DFT results

## V$_{4}$InC$_{2}$As [P$\bar{6}$m2]
SOGGA results
density of states within about 0.4 eV of the Fermi level: 0.606 states/eV per atom

## TiAl3-type Pd$_{3}$In, vanadium substituting for In, 1/8 substitution
HISS results
remark: doubtful
net spin moment of the cell: 2.707 μB

## palladium selenite [C2/m]
optB86b-vdW results
calculated smallest direct gap: 0.730 eV

## ScAs3S6 [P21/m], Cl substituting for S (site 2 of 6), 1 in 24
HSE06+D3(BJ) results
calculated widest gap near the Fermi level: 1.092 eV
calculated gap between filled and empty levels: 0.000 eV